ωB97M-V/SMD//B3LYP-D4 predicts that In–P bond scission in In(OH)2(H2O)-PH2, a molecular model of InP, via acidic hydrolysis with H3O⁺ in water (6 more waters included explicitly, 1 mol dm⁻³ etchant, proceeds by hydrolysis) (remark: this method missed its lab check; no saddle was found, so a constrained structure stands in for it; includes the metal's uptake of water; the metal may hold too few waters) has a ΔE_elec of the In–P bond-breaking transition state TS2 vs. separated reactants of -77.0 kJ mol⁻¹.

ωB97M-V/SMD//B3LYP-D4 predicts that neutral Ga–Sb bond hydrolysis in GaCl2(H2O)–SbH2 (GaSb cluster model) in water (hydrolysis pathway, in pure water, 3 extra water molecules treated explicitly) (remark: this method missed its lab check; no saddle was found, so a constrained structure stands in for it; includes the metal's uptake of water; the metal may hold too few waters) has a ΔE_elec of the Ga–Sb bond-breaking transition state TS2 vs. separated reactants of 27.0 kJ mol⁻¹.